Computed values

With optB88-vdW//rev-vdW-DF2, we obtain for alpha-Pt<sub>2</sub>Si an enthalpy of formation of -0.64 eV per atom. As measured, it has a formation enthalpy of -213.4 kJ/mol.